| Formula | Symmetry | Case | Theory | Remark | Result |
|---|---|---|---|---|---|
| monoclinic MoNb₃S₈ | Cm | +2.4% (100) biaxial strain | PBE+D3(BJ) | - | lattice constant a 11.78 Å; b lattice parameter 3.343 Å; length of lattice vector c 11.59 Å; density ρ 4.654 g/cm³; mean nearest-neighbour distance 2.451 Å; min. Nb–1NN distance 2.429 Å |
| K2TaBiO6 | P4/mmm | on the lattice of K2TaNbO6 | DFT (PBEsol) | - | electronic DOS in a window of about ±0.2 eV centered on the Fermi energy 0.110 states/eV per atom |
| WMoS2Se2 | Cm | -0.5% biaxial strain in the (100) plane | PET-MAD-S 1.6+D3(BJ) (machine-learned potential) | - | volume per atom 19.1 Å³/atom |
| tetragonal F₆MgRb₂Zn | P4/mmm | +0.75% (001) biaxial strain | DFT (PBEsol) | doubtful | hole eff. mass (directional harmonic avg.) 1.184 m0 |
| monoclinic Ga₂N₄ScY | Cm | - | r2SCAN meta-GGA | doubtful | hole eff. mass (directional harmonic avg.) 0.601 m0 |
| orthorhombic GaIn₂Te₄Tl | I222 | -1.2% (100) biaxial strain | DFT (PBEsol) | - | longest In–X distance (X = first-shell neighbor) 3.535 Å; strain along the (100) plane normal 0.670 % |
| tetragonal P₂PdZr | P4/nmm | - | TPSS | - | electronic DOS in a window of about ±0.2 eV centered on the Fermi energy 0.515 states/eV per atom |
| BaNa2S2 | P-3m1 | - | DFT (PBEsol) | - | minimum optical phonon frequency ω_min at the Γ point (imaginary modes negative) 104.3 cm⁻¹; average high-frequency dielectric constant 4.175; n_avg (long-wavelength limit, mean over directions) 2.043; optical anisotropy Δn (n_e − n_o) -0.057 |
| monoclinic ordered Mg₀.₂₅Zn₀.₇₅O | Cm | - | rigid-ion Morse (force field) | - | volume per atom 11.7 Å³/atom |
| TiVGe2 | R-3m | - | DFT (PBEsol) | - | electronic DOS in a window of about ±0.2 eV centered on the Fermi energy 0.782 states/eV per atom; average Fermi velocity 2.488 10⁵ m/s |
| orthorhombic ordered In₀.₇₅Ga₀.₂₅ | Cmmm | under 2 GPa | DFT (PBEsol) | without LO-TO splitting | highest phonon wavenumber at q = 0 (without LO–TO splitting) 137 cm⁻¹ |
| tetragonal Al₅GaN₈Y₂ | P4/mmm | lattice fixed to that of Y₂Sc₅GaN₈ | DFT (PBEsol) | - | theoretical minimum direct band gap 0.711 eV |